Task: estimate the isotropic Eliashberg theory in r2SCAN result for NbSi [Cmcm].
Answer: superconducting temperature by isotropic Eliashberg theory 5.7 K

Task: estimate the isotropic Eliashberg theory in r2SCAN result for Sc5Se7 [C2/m].
Answer: superconducting temperature by isotropic Eliashberg theory 0.0 K

Task: estimate the isotropic Eliashberg theory in r2SCAN result for BaPtGe<sub>3</sub> [I4mm].
Answer: superconducting temperature by isotropic Eliashberg theory 0.3 K

Task: estimate the isotropic Eliashberg theory in PBEsol result for D019 Mg<sub>0.25</sub>Cd<sub>0.75</sub>.
Answer: superconducting temperature by isotropic Eliashberg theory 0.0 K
Experimentally, it has a superconducting temperature of 0.185 K (DO_19).